Calculations on monoclinic Hf0.5Zr0.5O2, space group P21/c, doped with calcium (6.25% of cation sites) and containing 3.12% compensating oxygen vacancies (coherent with the (001) plane of the polar phase at 0% biaxial strain, in its own most stable orientation, one SQS supercell (Hf15Zr15Ca2O62)) with r2SCAN (remark: not checked against measurements) yield a smallest of the three pseudocubic lattice parameters of 5.056 Å, a bpc (apc ≤ bpc ≤ cpc) of 5.272 Å and a longest cell edge in the pseudocubic setting of 5.318 Å.
With LAK on r²SCAN geometries, we obtain for an O atom (neighbours Ga at 1.82 Å (which has 4 O), Zn at 1.89 Å (4 O), In at 2.04 Å (3 O); 3.11 Å from the defect) at an O vacancy (charge +1; the missing O was bonded to 1 In, 1 Ga and 1 Zn; nearest metals In at 1.9 Å, Zn at 2.0 Å, Ga at 2.6 Å, Ga at 3.7 Å and Ga at 3.9 Å) in amorphous 1:2:1 indium-gallium-zinc oxide (remark: a learned potential made the glass; this form is never the stable one in HSE06) a l = 0 component of the spin population in the atom's PAW augmentation sphere of 0.005 electrons and an atomic p spin population (PAW sphere) of 0.057 electrons.
Calculations on a chlorine adatom on molybdenum (110) with r²SCAN+rVV10 (remark: this method missed its lab check on barriers) yield a lowest hopping diffusion barrier of 0.222 eV.
With r2SCAN, we obtain for Mo interstitial in hydrogenated amorphous silicon nitride (a-SiN:H, 20 at.% H) (+1 charge state, average over supercells) (remark: not checked against measurements; the glass is a bond-switching model; a lower path may be missing; an electronic state is unsure; a saddle is unconfirmed) a barrier for 10 Å migration out of its deepest site of 2.93 eV.
Calculations on near-interfacial V_O defect with one H atom added, a-HfO2 on a-InGa3Zn2O8 (d_int = 2.5 Å (in a-InGa3Zn2O8, from interface #1)) with HSE06 (remark: one site in one model; the passivant doesn't stay bonded at the defect) yield a total spin magnetisation in charge state +1 of 0.00 μ_B, a nearest-neighbour distance of the H atom (H–O), q = +1 of 0.975 Å and an IAO atomic charge of H for the defect in charge state +1 of 0.37 e.
With scalar-relativistic r²SCAN, we obtain for a neutral Ne atom interacting with a neutral Re atom in vacuum (lowest-energy state found, ratio of the interatomic potential to the unscreened nuclear repulsion) (remark: not checked against measurements; lacks spin-orbit coupling, which matters here) a screening function at an interatomic distance of 1.5 Å of 0.00132, a screening function at an interatomic distance of 1.6 Å of 0.000994, a screening function at an interatomic distance of 1.8 Å of 0.000530, a screening function at an interatomic distance of 2 Å of 0.000293, a screening function at an interatomic distance of 2.2 Å of 0.000171 and a screening function at an interatomic distance of 2.4 Å of 0.000103.
Calculations on Ni(111)-adsorbed SiH2N(C(CH3)(NCH3))(CH3) with rev-vdW-DF2 yield a Bader charge on the adsorbate (net) of 0.15 e, a Δφ on adsorption at 0.85 nm² per adsorbate of -1.88 eV and a wavenumber of the stiffest harmonic adsorbate mode of 3081 cm-1.
With r²SCAN-D4//ωB97X-D3(BJ), we obtain for the gas-phase dissociative electron attachment e⁻ + SiOI → SiO + I⁻ (remark: not checked against measurements) a thermodynamic threshold energy at 0 K of -2.08 eV.
With r2SCAN, we obtain for the B_Ge–O_i complex in zinc-blende Si0.5Ge0.5 (ordered alloy, q = -1) (remark: such values missed their lab check; one k-point can split like atoms by about 0.3 eV; the frozen core may make Si's shifts 10 to 20% too large) a Si 2p initial-state CLS (binding-energy scale, perfect-crystal reference) of one atom at a distance of 2.3 Å from the defect centre of -0.05 eV and an initial-state EB(defective) − EB(pristine) for Si 2p, averaged over 3 atoms 2.4 Å from the defect center of -0.60 eV.
Calculations on an In atom (bonded to 3 N of the surface) of reacted InMe3 (split into In (on N) and 3 × CH3 (on Si)) on pristine β-Si3N4(0001) (coverage 0.67 × 10¹⁴ cm⁻²) with r²SCAN on r²SCAN+rVV10 geometries (remark: the surface is metastable, as it has a lower form; other products may be lower) yield a Bader atomic charge q(In) in the electronic ground state of 1.56 e, a Bader atomic charge q(In) in the core-hole final state, hole charge counted of 1.89 e and an adsorbate's uptake of Bader electrons in response to core ionisation (overstates the charge transfer) of 0.57.
Calculations on F_i migration in AlAs (aluminium arsenide) (path: the lowest for long-range travel, charge -1) with PBEsol (remark: not checked against measurements) yield a lowest principal component of the activation elastic dipole tensor, transition state minus the orientation average of the ground state (positive if the crystal expands) of -3.4 eV, a ΔP2 (ΔP1 ≤ ΔP2 ≤ ΔP3), principal values of the saddle-point elastic dipole minus the orientation-averaged ground-state dipole, positive = expansive of -3.0 eV and a largest eigenvalue of ΔPij = Pij(saddle) − ⟨Pij(ground state)⟩ averaged over orientations (positive for lattice expansion) of 8.2 eV.
Calculations on an O atom (bonded to 2 In, 1 Ga and 1 Zn; 3.60 Å from the defect) at interstitial H (charge -1; as a hydroxyl; nearest metals Zn at 2.4 Å, Zn at 2.4 Å, In at 2.5 Å, Ga at 2.6 Å and In at 2.6 Å) in amorphous InGaZnO4 (cooled at 270 K/ps) with r2SCAN (remark: such values missed their lab check; a learned potential made the glass; metals trap two of the electrons, and in HSE06 such forms are almost never as stable as charge +1) yield a ¹⁷O C_Q of -3.42 MHz and an EFG tensor asymmetry of 0.75.
With binary-encounter-Bethe (BEB) theory on Hartree-Fock orbitals with an ωB97M-V threshold, we obtain for gaseous LiF (name: lithium fluoride) (remark: not checked against measurements) an electron-impact TICS at 100 eV of 2.99 Å², an electron-impact TICS at 200 eV of 2.60 Å², an electron-impact TICS at 500 eV of 1.66 Å² and an electron-impact TICS at 1000 eV of 1.04 Å².
With HSE06, we obtain for B on Si's site next to interstitial Cu in α-quartz SiO2 (P3221) (charge +1, spin 1/2, about C1 symmetry, nucleus: O with 1 B at 1.54 Å, 1 Si at 1.66 Å and 1 Cu at 2.00 Å, 2.0 Å from the atom with the most spin) a smallest-magnitude principal value of the ¹⁷O hyperfine tensor of -39.2 MHz, an intermediate-magnitude principal value of the ¹⁷O hyperfine tensor of -39.3 MHz, a ¹⁷O A-tensor eigenvalue of largest magnitude of -76.1 MHz and a core correction A1c to the ¹⁷O Fermi-contact hyperfine coupling of 8.95 MHz.
Calculations on Cu on Hf's site in HfO2 (Pca21) (in the growth that favours it most, with chemical potentials relative to the elements of -0.47 eV for Cu and -9.15 eV for Hf) with r²SCAN with HSE06 band edges (remark: not checked against measurements) yield a formation energy at the VBM for charge state +4 of 0.64 eV, a formation energy at the VBM for charge state +3 of 1.11 eV, a formation energy at the VBM for charge state +2 of 1.87 eV, a formation energy at the VBM for charge state +1 of 2.44 eV, a formation energy at the VBM for charge state 0 of 3.58 eV and a formation energy at the VBM for charge state -1 of 4.49 eV.
Calculations on the CCHC/Ir(111) adsorption system with r²SCAN+rVV10//rev-vdW-DF2 (remark: the same calculation in rev-vdW-DF2 missed its lab check) yield a ΔEf [CH4(g)/H2(g) reference] of 4.07 eV.
With rev-vdW-DF2, we obtain for the reaction TiBr2* → TiBr* + Br* on Al-terminated γ-TiAl(110) a Ti-Br separation at the saddle point for the dissociating bond of 4.21 Å, an abs(ν_imag) at the TS, rigid slab of 23 cm-1, a transition-state net Bader charge of the adsorbate of -0.69 e and a zero-point energy correction to the forward activation energy of -0.01 eV.
With rev-vdW-DF2, we obtain for adsorbed CH2CH on Al3Sc(111) (mixed Al/Sc termination, N precoverage 13.8 nm⁻²) (in-plane cell area 1.16 nm²) (remark: this method missed its lab check on clean surfaces; the surface itself rearranges; the layer rearranges into a higher form than its reference, and a lower one may exist; the layer has a lower arrangement that the search missed; the layer is metastable) a ΔEf [CH4(g)/H2(g) reference] of 1.31 eV and a change in E_ads with respect to the pristine surface (positive = less strongly bound) of -0.69 eV.
With r²SCAN+rVV10, we obtain for wurtzite Al0.67Sc0.33N with Ga on 50% of the cation sites (stress-free, one quasi-random Ga24Sc16Al8N48 cell, uniform polarization reversal through the layered hexagonal structure) a cell volume per cation at the saddle point of 23.01 Å³, a transition-state c/a ratio of 1.300 and a calculated band-gap energy (at the transition state) of 2.2 eV.
With RPBE, we obtain for a single Ru adatom on Zn-substituted Co(0001) (Zn in 1/4 of the top layer) (remark: the added element's arrangement is assumed) a ΔEex (exchange with a surface atom) of -1.076 eV.
Calculations on the aqueous cleavage of the Si-P bond of SiH2(OH)-PH2 (a cluster model of phosphorus-doped silicon) by F⁻ (3 extra explicit H2O, [etchant] = 1 M, associative pathway) with DLPNO-CCSD(T)/CBS//B3LYP-D4 plus ωB97M-V/SMD solvation (remark: this method missed its lab check) yield a free energy of the pre-reaction complex with respect to the isolated reactants at 25 °C of 24.0 kJ mol⁻¹, a G_rel of the 1st TS (forming Si–F bond, 25 °C, zero at separated reactants) of 44.6 kJ mol⁻¹, a relative Gibbs energy of intermediate 1 (adduct, 25 °C, separated reactants = 0) of 31.9 kJ mol⁻¹, a relative free energy of TS2 at 25 °C (Si-P cleavage, separated reactants taken as zero) of 41.5 kJ mol⁻¹, a Gibbs free energy change at 25 °C from the separated reactants to the second intermediate, with the bond broken and a new group bonded to the central atom of 26.6 kJ mol⁻¹ and a G(TS3, H transfer) − G(isolated reactants) at 25 °C of 30.3 kJ mol⁻¹.
Calculations on gaseous SiMe2Cl2 (name: dichlorodimethylsilane) with CCSD(T)//ωB97X-D3(BJ) (remark: not checked against measurements) yield a first vertical ionization energy of 11.03 eV and an IE_ad of 10.31 eV.
Calculations on a single H2O inserted into amorphous In-Ga-Zn oxide (5:1:6 cation ratio) as an intact molecule or an OH pair (at a site beside a void where it rests at charge 0 as two hydroxyls, with O bonded to Zn at 2.06 Å, In at 2.23 Å, In at 2.42 Å, and O bonded to Zn at 1.93 Å, Zn at 1.98 Å, Zn at 2.13 Å) with DD-PBE0 (remark: a learned potential made the glass; not checked against measurements, and a related check on crystals missed; one site in one model) yield an energy difference ΔE (two hydroxyls minus intact molecule) of -1.11 eV.
Calculations on the gas-phase DEA reaction SnBrI2 + e⁻ → SnI2⁻ + Br with ωB97M-V//ωB97X-D3(BJ) (remark: not checked against measurements) yield a thermodynamic threshold energy at 0 K of -0.40 eV.
Calculations on an H atom (neighbours Zn at 1.73 Å (which has 3 O), Zn at 1.96 Å (4 O); nearest O at 2.28 and 2.52 Å) at interstitial H (charge 0; as H on metal; nearest metals Zn at 1.7 Å, Zn at 2.0 Å, Ga at 2.6 Å, Ga at 3.3 Å and In at 3.3 Å) in amorphous 1:1:2 indium-gallium-zinc oxide with HSE06 on r²SCAN geometries (remark: a learned potential made the glass; the structure isn't a minimum in HSE06; this form is never the stable one in HSE06) yield a ¹H isotropic hyperfine coupling constant of 811 MHz, a ¹H hyperfine coupling tensor principal component (smallest in magnitude) of 809 MHz, an intermediate-magnitude principal value of the ¹H hyperfine tensor of 810 MHz and a ¹H A-tensor principal value (largest by absolute value) of 814 MHz.
With LC-ωPBE-D3(BJ)/SMD//B3LYP-D4, we obtain for the aqueous cleavage of the As-O bond of As(OH)2-OAs(OH)2 (a cluster model of the native oxide of a III-V compound of As) by water (associative mechanism, in pure water, 3 extra water molecules treated explicitly) (remark: this method missed its lab check) an activation free energy at 25 °C (largest rise from the reactants or any earlier minimum) of 86.6 kJ mol⁻¹ and a log10 of the Eyring rate constant per bond (s⁻¹) in pure water at 25 °C of -2.4.
With r²SCAN+rVV10, we obtain for interstitial Se inside the layer of free-standing monolayer GaSe a ground-state charge for electron chemical potential at midgap of 0.00 e.
Calculations on the CH3CH(CH3)OH/Cu(111) adsorption system with rev-vdW-DF2 yield a maximum C-C bond length within the adsorbate of 1.52 Å and a C-O bond length of the adsorbed species of 1.46 Å.
Calculations on the gas-phase reaction Co(MeCp)2 + NH3 → Co(MeCp)(NH2) + MeCpH with r²SCAN-D4//PBE0-D3(BJ) (remark: not checked against measurements; a ground state's spin is unsure) yield a 298 K reaction enthalpy of 162.2 kJ mol⁻¹.
Calculations on the reaction Rh(Me-amd)* + O* → Rh(CH3NC(CH3)NCH2)* + OH* on Rh(111) (Me-amd: N,N'-dimethylacetamidinate) with harmonic transition-state theory on optB88-vdW//rev-vdW-DF2 (remark: the same calculation in rev-vdW-DF2 missed its lab check on barriers) yield a base-10 logarithm of the per-site forward rate constant in s⁻¹ at 200 °C and unit coverages of 0.9, a base-10 logarithm of the per-site forward rate constant in s⁻¹ at 300 °C and unit coverages of 2.8, a base-10 logarithm of the per-site forward rate constant in s⁻¹ at 400 °C and unit coverages of 4.2 and a log10 of the reverse rate coefficient in s⁻¹ per surface site at 300 °C, for unit coverages of the reacting species of 3.2.
Calculations on the reaction O(surface) + 1/2 S2(g) → S(surface) + 1/2 O2(g) on initially bare wurtzite ZnO(10-10) with 6.0 O per 100 Å² replaced by S (surface area of 1.34 nm² per cell) with HSE06//r²SCAN+rVV10 (remark: not checked against measurements) yield a mean reaction energy between zero coverage and this coverage of 0.70 eV.
With r²SCAN+rVV10, we obtain for (0001)-oriented wurtzite Al0.67Sc0.33N between shorted (111)-oriented platinum electrodes (8 cation planes thick, ordered alloy with zigzag chains of the rarer cation, fcc Pt strained to fit the film, abrupt single-domain model, with Si in place of all the outermost cations at its top interface, polarized toward the top interface, planes counted from the interface that the polarization points away from) (remark: not checked against measurements; an electrode reconstructed) a N(EF) in cation plane 1 of 0.022 per eV per cation, a N(EF) in cation plane 2 of 0.0037 per eV per cation, a N(EF) in cation plane 3 of 0.00040 per eV per cation, a N(EF) in cation plane 4 of 9.1e-05 per eV per cation, a N(EF) in cation plane 5 of 9.2e-05 per eV per cation and a N(EF) in cation plane 6 of 0.00054 per eV per cation.